Formula & Space group & Method & Result \\
\hline
trigonal Rb$_{3}$LaV$_{2}$O$_{8}$ & P$\bar{3}$m1 & DFT-r2SCAN & total magnetic moment per atom 0.0 μB per atom \\
monoclinic CdSe$_{2}$O$_{5}$ & C2/c & r²SCAN+rVV10 & total magnetic moment per atom 0.0 μB per atom \\
hexagonal CaBeC & P6$_{3}$/mmc & DFT-r2SCAN & shear modulus G 84 GPa; Young's modulus E 200 GPa \\
tetragonal Cu$_{2}$FeTiS$_{4}$ & P$\bar{4}$2m & DFT-r2SCAN & V/N 20 Å³/atom \\
orthorhombic CsPd$_{2}$F$_{6}$ & Imma & DFT-r2SCAN & largest local moment 1.31 Bohr magnetons; μ$_{0M}$ 0.00 T; E(lowest non-FM order) − E(FM) -36 meV per magnetic atom \\
KGdF4 & P4/mmm & DFT-r2SCAN & V/N 16 Å³/atom \\
CsCuTeSe2 & C2/c & r²SCAN+rVV10 & V/N 31 Å³/atom \\
SrLu2BeO5 & I4/mcm & DFT-r2SCAN & total magnetic moment per atom 0.0 μB per atom \\
Sc4Sb2O & I4/mmm & DFT-r2SCAN & V/N 20 Å³/atom \\
Fe4BeB & P4/nbm & DFT-r2SCAN & density 6.95 g/cm^3; signed distance to the hull of all other phases (positive above) 4 meV per atom; cohesive energy per atom 4.95 eV per atom; density of states at the Fermi level 0.46 per eV per atom \\
tetragonal indium monobismuthide & P4/nmm & DFT-r2SCAN & formation enthalpy 0.0 eV per atom \\
monoclinic CsInBr$_{3}$ & P2$_{1}$/c & r²SCAN+rVV10 & density 4.00 g/cm^3; signed distance to the hull of all other phases (positive above) 43 meV per atom; cohesive energy per atom 2.97 eV per atom \\
hexagonal TaNi$_{6}$Al & P$\bar{6}$m2 & DFT-r2SCAN & V/N 11 Å³/atom \\
beta-Fe$_{2}$O(PO$_{4}$) & I4$_{1}$/amd & DFT-r2SCAN & transport spin polarization for the optimal current direction 93 %; maximal altermagnetic spin-splitting energy 0.77 eV; avg. altermagnetic splitting ΔE$_{avg}$ 0.280 eV; altermagnetic (AM) stabilisation energy ΔE = min(E$_{non}$-AM) − min(E$_{AM}$) 39.9 meV per magnetic atom \\
cubic magnesium polonide & Fm$\bar{3}$m & HSEsol & V/N 28 Å³/atom \\
orthorhombic CuPN$_{2}$ & Pna2$_{1}$ & DFT-HSE06 & computed band gap 3.8 eV \\